transition-state theory on ωB97M-V//r²SCAN+rVV10 run on methylated a-SiO2 (SiOCH model) with 2.8 Si-CH3 and 1.4 OH per nm², TaCl5 adsorbed, 1.45 nm² cell (remark: not checked against measurements; one patch of a glass that a learned potential made; the slab may have a lower form) finished: k_B T² d ln k_des/dT for molecular desorption at 250 °C = 0.95 eV, log10 of the molecular desorption rate constant in s⁻¹ at 150 °C = 6.2, log10 of the molecular desorption rate constant in s⁻¹ at 250 °C = 8.4, log10 of the molecular desorption rate constant in s⁻¹ at 350 °C = 9.9, log10 of the molecular desorption rate constant in s⁻¹ at 450 °C = 10.9
transition-state theory on rev-vdW-DF2//r²SCAN+rVV10 run on amorphous Si3N4 with 4.3 NH2 and 4.3 NH per nm², Mo(CO)6 adsorbed on a full inhibitor layer of 2,2,6,6-tetramethyl-3,5-heptanedione (enol) (bound by Hthd + NH2* → C11H19O2* + NH3; 1.7 per nm²), less one molecule per cell,, 1.16 nm² cell (remark: not checked against measurements; one patch of a glass that a learned potential made; the reference layer relaxed to a lower form; the slab has a lower form; with estimated vibrations) finished: k_B T² d ln k_des/dT for molecular desorption at 250 °C = 0.40 eV, log10 of the molecular desorption rate constant in s⁻¹ at 150 °C = 11.6, log10 of the molecular desorption rate constant in s⁻¹ at 250 °C = 12.6
transition-state theory on rev-vdW-DF2//r²SCAN+rVV10 run on pristine Cu(111), bis(ethylcyclopentadienyl)ruthenium adsorbed on a full inhibitor layer of pyrrole (bound by pyrrole → C4H4N* + ½ H2; 4.0 per nm²), 1.48 nm² cell (remark: not checked against measurements; with estimated vibrations) finished: k_B T² d ln k_des/dT for molecular desorption at 250 °C = 0.81 eV, log10 of the molecular desorption rate constant in s⁻¹ at 150 °C = 8.5, log10 of the molecular desorption rate constant in s⁻¹ at 250 °C = 10.4, log10 of the molecular desorption rate constant in s⁻¹ at 350 °C = 11.7
transition-state theory on optB88-vdW//r²SCAN+rVV10 run on bare TiSi2(001) in the C54 phase, tricarbonyl(trimethylenemethane)ruthenium adsorbed on a full inhibitor layer of (dimethylamino)trimethylsilane (bound by SiMe3(NMe2) → SiC3H9* + C2H6N*; 1.3 per nm²), less one molecule per cell,, 1.57 nm² cell (remark: not checked against measurements; the adsorbed molecule has taken so much charge that it has all but reacted; the slab has a lower form; with estimated vibrations) finished: k_B T² d ln k_des/dT for molecular desorption at 250 °C = 2.89 eV, log10 of the molecular desorption rate constant in s⁻¹ at 150 °C = -15.2, log10 of the molecular desorption rate constant in s⁻¹ at 250 °C = -8.6, log10 of the molecular desorption rate constant in s⁻¹ at 350 °C = -4.2
transition-state theory on HSE06-D3(BJ)//r²SCAN+rVV10 run on amorphous Al2O3 film surface with an areal OH density of 7.2/nm², (1-ethyl-1,4-cyclohexadiene)(ethylbenzene)ruthenium adsorbed, 1.11 nm² cell (remark: not checked against measurements; one patch of a glass that a learned potential made; the slab has a lower form) finished: k_B T² d ln k_des/dT for molecular desorption at 250 °C = 1.24 eV, log10 of the molecular desorption rate constant in s⁻¹ at 150 °C = 3.8, log10 of the molecular desorption rate constant in s⁻¹ at 250 °C = 6.6, log10 of the molecular desorption rate constant in s⁻¹ at 350 °C = 8.5, log10 of the molecular desorption rate constant in s⁻¹ at 450 °C = 9.9
transition-state theory on r²SCAN+rVV10 run on chlorinated (-111) surface of monoclinic HfO2 with terminal and bridging Cl coverages of 2.3 and 6.9 nm⁻², respectively, butanethiol adsorbed, 1.31 nm² cell (remark: not checked against measurements; includes the strain of a crowded layer) finished: k_B T² d ln k_des/dT for molecular desorption at 250 °C = 0.42 eV, log10 of the pre-exponential factor for molecular desorption in s⁻¹ at 250 °C = 16.9, log10 of the molecular desorption rate constant in s⁻¹ at 150 °C = 11.9, log10 of the molecular desorption rate constant in s⁻¹ at 250 °C = 12.9
transition-state theory on optB88-vdW//r²SCAN+rVV10 run on pristine W(110), bis(tert-butylimido)bis(dimethylamido)molybdenum adsorbed on a full inhibitor layer of 3-hexyne (bound by hexyne → C6H9* + ½ H2; 3.4 per nm²), less one molecule per cell,, 1.48 nm² cell (remark: not checked against measurements; with estimated vibrations) finished: k_B T² d ln k_des/dT for molecular desorption at 250 °C = 1.04 eV, log10 of the molecular desorption rate constant in s⁻¹ at 150 °C = 7.3, log10 of the molecular desorption rate constant in s⁻¹ at 250 °C = 9.7, log10 of the molecular desorption rate constant in s⁻¹ at 350 °C = 11.3
transition-state theory on r²SCAN+rVV10 run on pristine (100) surface of TiN, bis(tert-butylimido)bis(dimethylamido)molybdenum adsorbed on a full inhibitor layer of trimethoxy(propyl)silane (bound by Si(nPr)(OMe)3 → SiC5H13O2* + CH3O*; 1.7 per nm²), less one molecule per cell,, 1.78 nm² cell (remark: not checked against measurements; with estimated vibrations) finished: k_B T² d ln k_des/dT for molecular desorption at 250 °C = 1.29 eV, log10 of the pre-exponential factor for molecular desorption in s⁻¹ at 250 °C = 24.2, log10 of the molecular desorption rate constant in s⁻¹ at 150 °C = 8.8, log10 of the molecular desorption rate constant in s⁻¹ at 250 °C = 11.8
transition-state theory on r²SCAN+rVV10 run on pristine Mo(110), MoO2Cl2 adsorbed on a full inhibitor layer of methoxytrimethylsilane (bound by SiMe3(OMe) → SiC4H11O* + ½ H2; 2.6 per nm²), less one molecule per cell,, 1.54 nm² cell (remark: not checked against measurements; with estimated vibrations) finished: k_B T² d ln k_des/dT for molecular desorption at 400 °C = 5.41 eV, log10 of the pre-exponential factor for molecular desorption in s⁻¹ at 400 °C = 18.2, log10 of the molecular desorption rate constant in s⁻¹ at 250 °C = -34.0, log10 of the molecular desorption rate constant in s⁻¹ at 400 °C = -22.3, log10 of the molecular desorption rate constant in s⁻¹ at 550 °C = -15.0
transition-state theory on optB88-vdW//r²SCAN+rVV10 run on pristine Ru(0001), RuO4 adsorbed on a full inhibitor layer of trimethylamine (bound by NMe3 → C3H8N* + ½ H2; 3.2 per nm²), less one molecule per cell,, 1.57 nm² cell (remark: not checked against measurements; with estimated vibrations) finished: k_B T² d ln k_des/dT for molecular desorption at 250 °C = 4.27 eV, log10 of the molecular desorption rate constant in s⁻¹ at 150 °C = -33.2, log10 of the molecular desorption rate constant in s⁻¹ at 250 °C = -23.4, log10 of the molecular desorption rate constant in s⁻¹ at 350 °C = -16.8
transition-state theory on optB88-vdW//r²SCAN+rVV10 run on AlN(0001) with every outermost Al atom capped, 75% by NH2 and 25% by NH3, HfCl4 adsorbed, 1.00 nm² cell (remark: not checked against measurements; the polar slab has an unscreened field) finished: k_B T² d ln k_des/dT for molecular desorption at 250 °C = 1.40 eV, log10 of the molecular desorption rate constant in s⁻¹ at 150 °C = 2.1, log10 of the molecular desorption rate constant in s⁻¹ at 250 °C = 5.3, log10 of the molecular desorption rate constant in s⁻¹ at 350 °C = 7.5, log10 of the molecular desorption rate constant in s⁻¹ at 450 °C = 9.0
transition-state theory on HSE06-D3(BJ)//r²SCAN+rVV10 run on Si(100)-(2×1) with two H per dimer, one on each dimer atom, (2,4-dimethylpentadienyl)(ethylcyclopentadienyl)ruthenium adsorbed, 1.18 nm² cell (remark: not checked against measurements; crowded by its periodic images) finished: k_B T² d ln k_des/dT for molecular desorption at 250 °C = 0.68 eV, log10 of the molecular desorption rate constant in s⁻¹ at 150 °C = 9.6, log10 of the molecular desorption rate constant in s⁻¹ at 250 °C = 11.2, log10 of the molecular desorption rate constant in s⁻¹ at 350 °C = 12.2, log10 of the molecular desorption rate constant in s⁻¹ at 450 °C = 13.0
transition-state theory on rev-vdW-DF2//r²SCAN+rVV10 run on pristine Co(0001), HfCl4 adsorbed on a full inhibitor layer of acetic acid (bound by AcOH → C2H3O2* + ½ H2; 6.8 per nm²), less one molecule per cell,, 1.47 nm² cell (remark: not checked against measurements; the inhibitors move aside, over an unknown barrier; with estimated vibrations) finished: k_B T² d ln k_des/dT for molecular desorption at 250 °C = 2.12 eV, log10 of the molecular desorption rate constant in s⁻¹ at 150 °C = -7.7, log10 of the molecular desorption rate constant in s⁻¹ at 250 °C = -2.9, log10 of the molecular desorption rate constant in s⁻¹ at 350 °C = 0.4
transition-state theory on rev-vdW-DF2//r²SCAN+rVV10 run on amorphous TiO2 film surface with an areal OH density of 4.1/nm², butylphosphonic acid adsorbed, 1.46 nm² cell (remark: not checked against measurements; one patch of a glass that a learned potential made) finished: k_B T² d ln k_des/dT for molecular desorption at 250 °C = 1.88 eV, log10 of the molecular desorption rate constant in s⁻¹ at 150 °C = -1.3, log10 of the molecular desorption rate constant in s⁻¹ at 250 °C = 3.0, log10 of the molecular desorption rate constant in s⁻¹ at 350 °C = 5.9, log10 of the molecular desorption rate constant in s⁻¹ at 450 °C = 8.0
transition-state theory on rev-vdW-DF2//r²SCAN+rVV10 run on amorphous MoO3 surface bearing 4.1 OH groups per square nanometer, a model of the native oxide on Mo metal, tricarbonyl(1,3-cyclohexadiene)ruthenium adsorbed, 1.46 nm² cell (remark: not checked against measurements; an electron probably moves on adsorption; one patch of a glass that a learned potential made) finished: k_B T² d ln k_des/dT for molecular desorption at 250 °C = 0.78 eV, log10 of the molecular desorption rate constant in s⁻¹ at 150 °C = 8.9, log10 of the molecular desorption rate constant in s⁻¹ at 250 °C = 10.7, log10 of the molecular desorption rate constant in s⁻¹ at 350 °C = 11.9, log10 of the molecular desorption rate constant in s⁻¹ at 450 °C = 12.7